ScIn$_2$AlN$_4$ (scandium indium aluminum nitride) in C2/m | PET-OMat-S (machine-learned potential) | G$_H$: 103.6 GPa | VRH Young's modulus: 259.9 GPa | Poisson's ratio (Voigt–Reuss–Hill average): 0.254 | longitudinal sound speed in the polycrystalline material: 6.988 km/s | v$_t$ (polycrystal): 4.012 km/s | θ$_D$ from elastic constants: 587.3 K
SrCuIn in C2/m | PET-OMat-S (machine-learned potential) | G$_H$: 17.67 GPa | VRH Young's modulus: 46.02 GPa | Poisson's ratio (Voigt–Reuss–Hill average): 0.302 | longitudinal sound speed in the polycrystalline material: 3.344 km/s | v$_t$ (polycrystal): 1.781 km/s | θ$_D$ from elastic constants: 198.9 K
In$_4$AlSb$_3$P$_2$ in Cm | PET-OMAD-S (machine-learned potential) | G$_H$: 23.30 GPa | VRH Young's modulus: 60.60 GPa | maximum zone-centre vibrational frequency of the computational cell: 400.4 cm-1 | energy of mixing ΔE$_{mix}$ (reference states: In$_4$AlSb$_5$ and In$_4$AlP$_5$, both in space group Imm2): 29.05 meV per atom | Poisson's ratio (Voigt–Reuss–Hill average): 0.300 | Vickers hardness (empirical model): 3.519 GPa
Be$_2$Hg$_2$Zn$_3$Te$_7$ (beryllium mercury zinc telluride) in R3m | PET-OMat-S (machine-learned potential) | G$_H$: 18.50 GPa | VRH Young's modulus: 48.42 GPa | C11: 67.14 GPa | C12: 27.04 GPa | C13: 26.82 GPa | C33: 86.33 GPa
Ti2Ta5W in C2 | EAM (force field) | G$_H$: 68.06 GPa | VRH Young's modulus: 180.7 GPa | maximum zone-centre vibrational frequency of the computational cell: 249.9 cm-1 | energy of mixing ΔE$_{mix}$ (reference states: TiW$_3$ and TiTa$_3$, both in space group Immm): -9.880 meV per atom | Poisson's ratio (Voigt–Reuss–Hill average): 0.328 | longitudinal sound speed in the polycrystalline material: 4.361 km/s
In$_2$AlNSb$_2$ in P3m1 | PET-MAD-S 1.6 (machine-learned potential) | G$_H$: 21.10 GPa | VRH Young's modulus: 56.34 GPa | C11: 79.34 GPa | C12: 42.86 GPa | C13: 38.97 GPa | C33: 118.6 GPa
GeSi7 in Amm2 | DFT (r2SCAN) | G$_H$: 68.01 GPa | VRH Young's modulus: 164.6 GPa | Poisson's ratio (Voigt–Reuss–Hill average): 0.210 | Vickers hardness (empirical model): 10.27 GPa | longitudinal sound speed in the polycrystalline material: 8.221 km/s
Cs$_4$Na$_2$Li$_2$TeSe$_3$ in Fmm2 | PET-OMat-S (machine-learned potential) | G$_H$: 7.57 GPa | VRH Young's modulus: 19.61 GPa | maximum zone-centre vibrational frequency of the computational cell: 264.4 cm-1 | energy of mixing ΔE$_{mix}$ (reference states: Cs$_2$NaLiTe$_2$ and Cs$_2$NaLiSe$_2$, both in space group P$\bar{4}$m2): 7.509 meV per atom | Poisson's ratio (Voigt–Reuss–Hill average): 0.296 | longitudinal sound speed in the polycrystalline material: 2.602 km/s
LaAlSeS in Pm | PET-OMat-S (machine-learned potential) | G$_H$: 33.50 GPa | VRH Young's modulus: 82.34 GPa | maximum zone-centre vibrational frequency of the computational cell: 366.3 cm-1 | Poisson's ratio (Voigt–Reuss–Hill average): 0.229 | longitudinal sound speed in the polycrystalline material: 4.410 km/s | v$_t$ (polycrystal): 2.615 km/s
InAl$_2$Ga$_3$N$_6$ (indium aluminum gallium nitride) in P1 | PET-OMAD-S (machine-learned potential) | G$_H$: 93.29 GPa | VRH Young's modulus: 237.8 GPa | maximum zone-centre vibrational frequency of the computational cell: 717.7 cm-1 | energy of mixing ΔE$_{mix}$ (reference states: InGa$_5$N$_6$ and InAl$_5$N$_6$, both in space group P31m): -2.506 meV per atom | Poisson's ratio (Voigt–Reuss–Hill average): 0.275 | Vickers hardness (empirical model): 14.09 GPa
GeSn$_4$C in Cm | PET-OMAD-S (machine-learned potential) | G$_H$: 24.26 GPa | VRH Young's modulus: 64.28 GPa | Poisson's ratio (Voigt–Reuss–Hill average): 0.325 | longitudinal sound speed in the polycrystalline material: 3.901 km/s | v$_t$ (polycrystal): 1.988 km/s | θ$_D$ from elastic constants: 226.2 K
AlIn$_3$P$_2$Sb$_2$ in Cm | DFT (PBEsol) | G$_H$: 27.32 GPa | VRH Young's modulus: 70.54 GPa | maximum zone-centre vibrational frequency of the computational cell: 402.3 cm-1 | energy of mixing ΔE$_{mix}$ (reference states: Al$_2$PSb and In$_2$PSb, both in space group Cm): 3.953 meV per atom | Poisson's ratio (Voigt–Reuss–Hill average): 0.291 | Vickers hardness (empirical model): 4.126 GPa
NbOIBr$_2$ in C2 | SevenNet-l3i5+D3(BJ) (machine-learned potential) | G$_H$: 7.99 GPa | VRH Young's modulus: 20.71 GPa | Poisson's ratio (Voigt–Reuss–Hill average): 0.296
ordered CaS$_{0.8}$Se$_{0.2}$ in I4/mmm | PET-OMAD-S (machine-learned potential) | G$_H$: 38.74 GPa | VRH Young's modulus: 95.22 GPa | C11: 107.6 GPa | C12: 45.38 GPa | C13: 22.67 GPa | C33: 130.5 GPa
V$_6$SnSb (vanadium tin antimonide) in Pm$\bar{3}$ | PET-OMat-S (machine-learned potential) | G$_H$: 47.38 GPa | VRH Young's modulus: 128.8 GPa | C11: 226.8 GPa | C12: 116.4 GPa | C44: 42.79 GPa | Poisson's ratio (Voigt–Reuss–Hill average): 0.360
Ni10SnSb in C2/m | PET-OMat-S (machine-learned potential) | G$_H$: 64.71 GPa | VRH Young's modulus: 173.2 GPa | maximum zone-centre vibrational frequency of the computational cell: 278.1 cm-1 | energy of mixing ΔE$_{mix}$ (reference states: Ni$_5$Sb and Ni$_5$Sn, both in space group Cmmm): -0.928 meV per atom | Poisson's ratio (Voigt–Reuss–Hill average): 0.338 | longitudinal sound speed in the polycrystalline material: 5.301 km/s